First-principles data

1. heavily doped Ge (Fd-3m) with Sb substituting for 1.56% of the host atoms (6.8×10²⁰ cm⁻³), neutral dopants arranged periodically, fixed undoped r2SCAN cell, without spin-orbit interaction, E_c evaluated at L: HSE06 on r²SCAN geometries (remark: not checked against measurements) position of the Γ conduction-band minimum relative to E_c before doping -0.042 eV, Γ-valley energy relative to the conduction band edge (doped minus undoped) 0.029 eV, Δ-valley energy at 0.81 Γ–X relative to the CBM (undoped) 0.322 eV, Δ-valley shift with respect to the CB edge due to doping (valley at 0.81 of Γ→X) -0.003 eV